Calculations on a free-standing (101) film of 6 cation layers cut from tetragonal (P42/nmc) ZrO2 (indexed on a 3.6 × 3.6 × 5.2 Å cell, bare, doped with 1 Al for Zr and 1 interstitial H per 45 Å² cell, dopants in the second cation layer) with r2SCAN+rVV10 (remark: not checked against measurements) yield a mean change on doping in the bond vectors of cation layer 1 (counted from the face near the dopants) of 0.50 Å, a mean change on doping in the bond vectors of cation layer 2 (counted from the face near the dopants) of 0.32 Å, a mean change on doping in the bond vectors of cation layer 3 (counted from the face near the dopants) of 0.11 Å, a mean change on doping in the bond vectors of cation layer 4 (counted from the face near the dopants) of 0.03 Å, a mean change on doping in the bond vectors of cation layer 5 (counted from the face near the dopants) of 0.02 Å and a mean change on doping in the bond vectors of cation layer 6 (counted from the face near the dopants) of 0.03 Å.